Calculated properties

La2TaVO8 [I-4m2]
functional: r²SCAN0
remark: doubtful: it includes the strain energy of another functional's geometry
enthalpy of mixing ΔH_mix from the I41/amd end members LaVO4 and LaTaO4: 2.315 meV atom⁻¹